## WC (P-6m2), F trapped at a vacancy of W
RPBE on rescaled r²SCAN geometries results
remark: not checked against measurements
common logarithm of the vacancy content per matrix atom that puts half of the F in F–vacancy complexes at 100 °C: -49.4
common logarithm of the vacancy content per matrix atom that puts half of the F in F–vacancy complexes at 400 °C: -27.9
common logarithm of the vacancy content per matrix atom that puts half of the F in F–vacancy complexes at 800 °C: -17.9

## Nb (Im-3m), one fluorine atom captured by a single vacancy
r2SCAN meta-GGA results
remark: not checked against measurements
common logarithm of the vacancy content per matrix atom that puts half of the F in F–vacancy complexes at 100 °C: -22.4
common logarithm of the vacancy content per matrix atom that puts half of the F in F–vacancy complexes at 400 °C: -12.6
common logarithm of the vacancy content per matrix atom that puts half of the F in F–vacancy complexes at 800 °C: -8.1

## Zr (P6₃/mmc), one fluorine atom captured by a single vacancy
r²SCAN+rVV10 on rescaled r²SCAN geometries results
remark: not checked against measurements
common logarithm of the vacancy content per matrix atom that puts half of the F in F–vacancy complexes at 100 °C: -8.3
common logarithm of the vacancy content per matrix atom that puts half of the F in F–vacancy complexes at 400 °C: -5.0
common logarithm of the vacancy content per matrix atom that puts half of the F in F–vacancy complexes at 800 °C: -3.4